{"formula": "gaseous SiI2(CH3)2", "case": "10 Pa in 100 Pa of N2", "xc": "unimolecular rate theory on ωB97M-V//PBE0-D3(BJ)", "remark": "this method missed its lab check on main-group rates; faster routes may be missing", "log10 of an upper bound on the summed rates of all one-step unimolecular decomposition channels in s⁻¹ at 100 °C": -26.7, "log10 of an upper bound on the summed rates of all one-step unimolecular decomposition channels in s⁻¹ at 200 °C": -17.4, "log10 of an upper bound on the summed rates of all one-step unimolecular decomposition channels in s⁻¹ at 300 °C": -11.4, "log10 of an upper bound on the summed rates of all one-step unimolecular decomposition channels in s⁻¹ at 400 °C": -7.1, "T(k_tot,upper = 0.01 s⁻¹) for one-step unimolecular decomposition [°C]": 580}
{"formula": "initially bare AlN(10-10) surface at HF coverage of 9.7 nm⁻²", "case": "surface unit cell of 0.93 nm²", "xc": "r2SCAN+rVV10", "remark": "a rebuilt layer, which a real surface needn't reach", "vacuum-referenced VBM of the slab's upper half [eV]": -6.84, "lowest unoccupied state in the upper half of the slab, referenced to the vacuum level [eV]": -2.06}
{"formula": "α-quartz silica", "sg": "P3221, #154", "case": "pair made of Si-site As and H in an interstitial position (As_Si–H_i), total magnetization (μB): 1 for q = +1, 0 for q = 0, metastable minimum for q = 0", "xc": "DD-r2SCAN", "remark": "one charge is never the lowest (negative U); such barriers missed their lab check, and real ones can be far lower", "hole capture barrier Eb (classical, CCD, initial charge state q = 0) [eV]": 1.23, "Marcus-theory energy barrier to hole capture, initial charge 0 [eV]": 0.46}
{"formula": "Si-terminated C54 TiSi2(111) slab with Sb substituted at one Si site 0.6 Å below the surface", "case": "antimony atom shifts off its nominal site on relaxing, crystal axes a < b < c", "xc": "BEEF-vdW on rescaled rev-vdW-DF2 geometries", "remark": "the same calculation in rev-vdW-DF2 missed its lab check on pure metals; the clean surface is partly reconstructed", "formation energy of substitutional Sb at the Si site relative to SbH3(g) − 3/2 H2(g) and Si(s) [eV]": -1.55, "impurity segregation energy, E(this site) − E(same site type 4.4 Å deep) [eV]": -1.54}
{"formula": "vapor-phase elimination of atomic Cl from MoCl4(OH) to give MoCl3(OH)", "xc": "PBE0-D3(BJ)//ωB97X-D3(BJ)", "remark": "not checked against measurements", "D_0 [eV]": 2.23}
{"formula": "H(ads) on bare Rh(111), atomic adsorption", "case": "coverage of 1.01 nm⁻²", "xc": "rev-vdW-DF2", "remark": "the same calculation in r2SCAN+rVV10 missed its lab check", "Ead (negative values indicate attraction to the surface) [eV]": -2.95, "adsorption energy per half H2 molecule consumed, free H2 as reference [eV]": -0.52}
{"formula": "ZnSe (zinc selenide)", "sg": "F-43m, #216", "case": "Li substituting for Zn at an intrinsic stacking fault (ISF) on (111), net charge -1 e", "xc": "PBEsol on r2SCAN geometries", "remark": "not checked against measurements", "dopant segregation energy at the site closest to the fault plane, taken from the side of the polar fault with the lower dopant energy, negative values meaning segregation is favored [eV]": 0.000, "dopant segregation energy at the most favorable site near the fault, taken from the side of the polar fault with the lower dopant energy, negative values meaning segregation is favored [eV]": -0.005}
{"formula": "the aqueous cleavage of the Si-Ge bond of SiH2F-GeH3 (a cluster model of SiGe) by HF2⁻", "case": "3 further explicit waters, etchant at 1 mol/L, associative path", "xc": "ωB97M-V/SMD//B3LYP-D4", "remark": "this method missed its lab check", "G(reactant complex) − G(separated reactants) at 25 °C [kJ/mol]": 23.4, "ΔG for forming the first intermediate, an adduct, from the separate reactants at 25 °C [kJ/mol]": 8.6, "Gibbs free energy of TS2 (Si–Ge bond cleavage) relative to the separated reactants at 25 °C [kJ/mol]": 45.1, "relative free energy of the bond-cleaved second intermediate bearing a new group on its center (25 °C, sum of isolated reactants set to zero) [kJ/mol]": 36.2, "ΔG‡ of TS3 for Si–F formation with H transfer at 25 °C, measured from the separated reactants [kJ/mol]": 38.5, "ΔG(INT3) vs. separated reactants (bond broken, new group on the center, 25 °C) [kJ/mol]": 19.9}
{"formula": "the reaction SiCl2* → SiCl* + Cl* on Cu(111)", "xc": "rev-vdW-DF2", "remark": "this method missed its lab check", "energy barrier for the surface reaction from the adsorbed initial state [eV]": 0.32, "energy of the activated complex relative to the reactant in the gas phase [eV]": -1.56}
{"formula": "C-type dysprosium oxide", "case": "O-site F (F_O)", "xc": "r2SCAN with HSE06 band edges", "remark": "a further charge may be stable; this method missed its lab check", "q_max (stable charge states) [e]": 1, "lower end of the stable charge-state range [e]": 0.00}
{"formula": "an O vacancy near the interface of amorphous SiO2 on amorphous InGaZnO4", "case": "5.9 Å into the amorphous SiO2 from interface 2, total charge +1, reaction: Si-H-Si → Si-Si + H on a nearby anion", "xc": "HISS + transition-state theory with a kT/h prefactor", "remark": "one path at one site in one model; not checked against measurements", "log10(kf/s⁻¹) with zero-point energy correction at 125 °C": -16.8, "log10(kf/s⁻¹) with zero-point energy correction at 400 °C": -4.5, "zero-point-corrected log10 of the reverse reaction rate in s⁻¹ at 125 °C": -10.9, "zero-point-corrected log10 of the reverse reaction rate in s⁻¹ at 400 °C": -0.9}
{"formula": "O adsorbed on clean Al(110), coverage 17.8 nm⁻²", "case": "reaction H2O(g) → O(surface) + H2(g), surface unit cell of 0.90 nm²", "xc": "r2SCAN+rVV10", "remark": "this method missed its lab check; a rebuilt layer, which a real surface needn't reach", "mean differential reaction energy over the range from zero to this coverage [eV]": -2.55}
{"formula": "bare Ru(0001)", "case": "surface Ru atom (bonded to H and 9 Ru; level with the adsorbate-free surface's top heavy atom; one of 2 alike) beside reacted (benzene)(1,3-cyclohexadiene)ruthenium (split into C12H13Ru (on Ru) and H (on Ru)), coverage 0.99 per nm²", "xc": "PBEsol ΔSCF on r2SCAN+rVV10 geometries", "remark": "its lab check passed, but had no case like this; other products may be lower", "binding energy Eb of the ruthenium 3d5/2 level with respect to the Fermi energy after calibration to one experimental line [eV]": 279.66, "ΔBE(Ru 3d5/2) vs. the substrate peak [eV]": -0.33}
{"formula": "NbC", "sg": "Fm-3m", "case": "(110) surface, 15.8 Å slab, with a stepped cut in a cell of 4.48 × 6.34 Å, for the C atom 1.47 Å below the outermost atom", "xc": "r2SCAN", "remark": "may depend on the slab's thickness; r2SCAN probably overstates the clean faces' magnetism", "Bader charge [e]": -1.67, "shortest carbon-niobium distance [angstrom]": 2.018}
{"formula": "polar orthorhombic (Pca21) Hf0.5Zr0.5O2 with Al on 6.25% of the cation sites and compensating vacancies on 1.56% of the O sites", "case": "stress-free cell, one SQS of composition Hf15Zr15Al2O63, uniform +P to -P reversal, polar ↔ spacer layers", "xc": "r2SCAN+rVV10", "mean anion–cation relative displacement [angstrom]": 0.465, "mean effective charge of an anion over its switching displacement [e]": -1.96}
{"formula": "W (tungsten)", "sg": "Pm-3n, #223", "case": "Cu diffusion via vacancies, substitutional on the W site, paired with V_W", "xc": "r2SCAN", "remark": "not checked against measurements", "3D migration barrier [eV]": 3.08, "highest saddle-point energy for solute jumps, relative to the most stable solute–vacancy pair [eV]": 2.60, "solute–vacancy binding energy (positive = attractive) [eV]": 0.17}
{"formula": "the gas-phase ligand exchange HfCl4 + Si2H6 → HfHCl3 + SiH3SiH2Cl", "xc": "ωB97X-D3(BJ)", "Δ‡S at 298 K and 1 bar (singlet PES, referenced to separated reactants) [J/(mol K)]": -163.4, "zero-point energy of the singlet transition state relative to the separated reactants [kJ/mol]": 6.9}
{"formula": "gaseous PbI3", "case": "name: lead triiodide", "xc": "PBE0-D3(BJ)//ωB97X-D3(BJ)", "remark": "not checked against measurements; probably a little low, as the bonds to iodine come out too short", "electron affinity at the fixed neutral geometry [eV]": 3.59, "VDE of the anion [eV]": 4.15}
{"formula": "gas-phase reaction WO2(OiPr)2 → WO2H(OiPr) + Me2CO", "xc": "PBE0-D3(BJ)", "remark": "not checked against measurements", "reaction enthalpy at 298 K [kJ/mol]": 173.0, "reaction entropy at a temperature of 298 K and a pressure of 1 bar [J/(mol K)]": 193}
{"formula": "wurtzite GaN with Zn on 8.33% of the cation sites and Nb on 4.17% of the cation sites", "case": "stress-free, one quasi-random Ga42Zn4Nb2N48 cell", "xc": "PBEsol", "remark": "not checked against measurements", "k_t² [%]": 1.8}
{"formula": "beta-gallium oxide", "sg": "C2/m, #12", "case": "pair made of O-site N and the Ga self-interstitial (N_O–Ga_i), charge 0, on the O site with 3 Ga at 1.84 to 1.94 Å, atom: Ga with 3 O at 1.88 to 2.15 Å, 1 N at 1.93 Å and 1 Ga at 2.23 Å, part of the defect", "xc": "HSE06 ΔSCF on r2SCAN geometries", "remark": "such values missed their lab check, which had only other elements", "ΔEB(Ga 2p) relative to the perfect-crystal Ga site average [eV]": -1.00}
{"formula": "amorphous InGaZnO4 with a low mass density of 5.24 g cm⁻³", "case": "O atom (bonded to 2 Ga and 1 Zn at 1.85 to 1.99 Å), quenched sample no. 8, free of defects", "xc": "r2SCAN", "remark": "such values missed their lab check; a learned potential made the glass", "¹⁷O quadrupole coupling constant (C_Q) [MHz]": 3.97, "asymmetry ηQ of the quadrupole coupling tensor": 0.87}
{"formula": "the gas-phase dissociative electron attachment e⁻ + Ta(NtBu)(NEt2) → Ta(NtBu) + NEt2⁻", "xc": "r2SCAN-D4//ωB97X-D3(BJ)", "remark": "not checked against measurements", "0 K thermochemical threshold energy [eV]": 3.15}
{"formula": "the gas-phase reaction AlBrI2 → AlBrI + I", "xc": "PBE0-D3(BJ)", "remark": "not checked against measurements", "reaction enthalpy at 298 K [kJ/mol]": 316.0, "entropy change on reaction at a temperature of 298 K and a pressure of 1 bar [J/(mol K)]": 138}
{"formula": "bixbyite indium oxide", "case": "In-site Mn (Mn_In), lowest formation energy configuration for each q", "xc": "r2SCAN", "remark": "the supercell may bias an open shell's anisotropy; not checked against measurements", "minimum principal component of the elastic dipole tensor for q = 0 (positive = expansive) [eV]": -9.8, "P2 (q = 0), elastic dipole tensor eigenvalue with P1 ≤ P2 ≤ P3 (positive for expansion) [eV]": -6.2, "largest principal value of the elastic dipole tensor in charge state 0 (positive for lattice expansion) [eV]": -3.0}
{"formula": "the gas-phase reaction Cd(OtBu)2 → Cd(OH)(OtBu) + Me2C=CH2", "xc": "ωB97M(2)//PBE0-D3(BJ)", "remark": "not checked against measurements", "HTS − H_reactants at 298 K, single step [kJ/mol]": 249.1}
{"formula": "a-InGaZnO (In:Ga:Zn = 2:1:2)", "case": "O atom (bonded to 2 In and 1 Zn; 3.60 Å from the defect) at an O vacancy holding one H (charge +1; as H on metal; the missing O was bonded to 2 In and 2 Zn; nearest metals In at 2.1 Å, In at 2.3 Å, Zn at 2.5 Å, Zn at 3.1 Å and In at 3.7 Å)", "xc": "LAK on r2SCAN geometries", "remark": "such values missed their lab check; a learned potential made the glass; the sign means little, as η is near 1", "¹⁷O quadrupole coupling constant (C_Q) [MHz]": 3.72}
{"formula": "Tc–Ir pair (neutral atoms, isolated)", "case": "lowest-energy electronic solution found, head-on encounter, energy as ECM", "xc": "scalar-relativistic PBE0", "remark": "not checked against measurements", "internuclear separation at closest approach for E = 300 eV [angstrom]": 0.953, "internuclear separation at closest approach for E = 1000 eV [angstrom]": 0.726, "internuclear separation at closest approach for E = 3000 eV [angstrom]": 0.533}
{"formula": "free-standing (-111) slab of monoclinic (P21/c) HfO2 with 6 cation layers", "case": "clean surfaces, 2 Gd substituting for Hf and 1 O vacancy per 44 Å² cell, dopants in the central layers", "xc": "one-shot HSE06 on r2SCAN+rVV10 orbitals and geometries", "remark": "not checked against measurements; the k-mesh can miss a band edge; 4f levels left out", "depth of the valence band maximum below the higher of the two surface vacuum levels [eV]": 7.61, "E_vac − E_VBM at the surface with the lower E_vac [eV]": 7.04, "electron affinity referenced to the higher of the slab's two vacuum levels [eV]": 2.97, "EEA on the low-vacuum-level side of the slab [eV]": 2.40, "computed bandgap energy (counting any surface states) [eV]": 4.64}
{"formula": "SiI3CH2CHCH2 adsorbed on Si-terminated NiSi2(111)", "xc": "rev-vdW-DF2", "remark": "this method missed its lab check", "adsorption energy, with more negative values meaning stronger binding [eV]": -1.31, "ΔEf [CH4(g)/SiH4(g)/HI(g)/H2(g) reference] [eV]": -0.50}
{"formula": "Zn(acac) adsorbed on Pt(111)", "case": "acac: acetylacetonate", "xc": "rev-vdW-DF2", "remark": "this method missed its lab check", "formation energy referenced to solid Zn and gas-phase CH4, H2O and H2 [eV]": 3.19}
{"formula": "Ti(N(CH3)2)2NCl adsorbed on N/Ti-terminated TiN(100)", "xc": "rev-vdW-DF2", "remark": "this method missed its lab check", "energy of formation from Ti(s), CH4(g), NH3(g), HCl(g) and H2(g) [eV]": -1.58}